Computed values

Task: estimate the DFT (LDA) result for the (112̄0) surface plane of KO₂Y (P6₃/mmc, No. 194) (film thickness 6.9 Å).
Answer: electron affinity 1.32 eV

Q: What does rVV10 give for a sheet of CrS2 (R3m) (1 layer)?
A: The electron affinity is 5.12 eV.

Task: estimate the DFT-PBEsol result for the (100) surface plane of ordered Ba₀.₈Ca₀.₂F₂ (I4/m, No. 87) (film thickness 9.5 Å).
Answer: electron affinity 1.18 eV

Q: What does DFT (r2SCAN) give for a two-dimensional crystal of Pt₂Se₆Sn (P3̄1m, No. 162) (1L)?
A: The electron affinity is 4.24 eV.

Task: estimate the HISS result for the (11-20) surface of Ba2Ag2AsSb (P-6m2) (7.0 Å film).
Answer: electron affinity 3.31 eV

Q: What does rVV10 give for a sheet of Na2H6PtO6 (P-3) (1 layer)?
A: The electron affinity is 2.21 eV.

Q: What does revTPSS give for the (110) surface plane of S₄SnTi (Imma, No. 74) (film thickness 7.5 Å)?
A: The electron affinity is 5.47 eV.

Task: estimate the HISS+SOC result for a two-dimensional crystal of GaInSeTe (P6₃mc, No. 186) (N = 2 layers) (remark: doubtful).
Answer: electron affinity 4.23 eV

Q: What does DFT (r2SCAN) give for the (001) surface plane of Ca₃CrN₃ (Cmcm, No. 63) (film thickness 5.0 Å)?
A: The electron affinity is 2.74 eV.

Task: estimate the DFT-PBEsol result for the (010) surface plane of CdCu₂GeSSe₃ (Cm, No. 8) (film thickness 4.0 Å).
Answer: electron affinity 4.08 eV

Task: estimate the r2SCAN+D3(BJ)-ATM result for the (100) surface plane of Br₅ClCs₂Ir (I4mm, No. 107) (film thickness 7.4 Å).
Answer: electron affinity 5.94 eV

Task: estimate the hybrid DFT (HSE06) result for a (010)-oriented slab of AgNbRb₂S₄ (~14 Å thick).
Answer: electron affinity 2.83 eV